Computed values

| formula | space group | system | functional | remark | result |
|---|---|---|---|---|---|
| SnF4 (001) | - | reaction Sn* + 4 F* + 4 Al(CH3)3(g) → Sn vacancy + Sn(CH3)4(g) + 4 AlF(CH3)2(g) at a top Sn atom (originally bonded to 6 F), 1.65 nm² surface cell | HSE06-D3(BJ)//r²SCAN+rVV10 | r2SCAN+rVV10 missed its lab check on which materials etch | overall ΔE per removed atom -1.40 eV |
| Zn-doped wurtzite BeO with Zn on 33.3% of cation sites | - | zero stress, one Be32Zn16O48 special quasirandom structure (SQS) | HSE06 | not checked against measurements | static dielectric constant perpendicular to c at fixed strain 8.14; static dielectric constant parallel to c at constant strain, ε_∥^S 9.05; high-frequency dielectric constant perpendicular to the c axis 3.23; ε_∞,∥ 3.30 |
| non-crystalline Ta2O5 with 4.7 surface OH groups per square nanometer | - | reaction [C2H3O2]H* + Ru(EtCp)2 → [C2H3O2]Ru(EtCp)* + EtCpH (Ru(EtCp)2 = bis(ethylcyclopentadienyl)ruthenium) at a full inhibitor layer of acetic acid (bound by AcOH + OH* → C2H3O2* + H2O; 3.9 per nm²), less one molecule per cell,, 10 Pa gas pressure, 1.27 nm² cell | transition-state theory on ωB97M-V//r²SCAN+rVV10 | not checked against measurements; from a constrained structure, not a true saddle; one patch of a glass that a learned potential made; the slab has a lower form; with estimated vibrations | log10 of the surface reaction rate constant relative to the adsorbed state, k in s⁻¹, T = 250 °C -13.0 |
| gas-phase reaction Ti(CH3)Cl3 → Ti(CH3)Cl2 + Cl | - | - | optB88-vdW//PBE0-D3(BJ) | not checked against measurements | Δ_rH(298 K) 441.7 kJ mol⁻¹ |
| LiAl | Fd-3m | Li vacancy | PBEsol + transition-state theory with r²SCAN vibrations | the same calculation in r2SCAN missed its lab check on diffusion in compounds; the barrier is too low for transition-state theory | base-10 logarithm of the defect diffusivity in cm²/s at 300 °C -3.6 |
| reaction NO* → N* + O* on Si-terminated ZrSi2(021) (axes c < a < b) | - | - | harmonic transition-state theory on rev-vdW-DF2 | this method missed its lab check on barriers; no saddle was found on the path | log₁₀(k_−1/s⁻¹), reverse step, per site with θ = 1 for each reacting adsorbate, T = 300 °C -16.7 |
| alpha-Al11La3 | - | crystal structure from r²SCAN, cell edges a, b, c in order of increasing length | LAK + Boltzmann transport with a constant relaxation time | the same calculation in r2SCAN missed its lab check on Hall coefficients for a constant mean free path; the mean Hall coefficient's sign depends on the scattering that is assumed | ordinary R_H at 295 K (H ∥ a, low-field limit, negative if electron-like) -0.652 ×10⁻¹⁰ m³/C; ordinary R_H (B ∥ b, B → 0, 295 K) 2.30 ×10⁻¹⁰ m³/C; low-field ordinary Hall coefficient R_H at 295 K for B ∥ c 1.84 ×10⁻¹⁰ m³/C; direction-averaged initial slope dρ_H/dB of the ordinary Hall resistivity at 295 K (negative if electron-like) 1.16 ×10⁻¹⁰ m³/C |
| N on O's site in amorphous Ga-Zn oxide (Ga:Zn = 1:1) | - | at an O site originally bonded to Ga at 1.88 Å, Ga at 1.88 Å, Ga at 1.97 Å | HSE06 (relaxed in HSE06) | a learned potential made the glass; not checked against measurements, and a related check on crystals missed; one site in one model | effective correlation energy U 0.36 eV |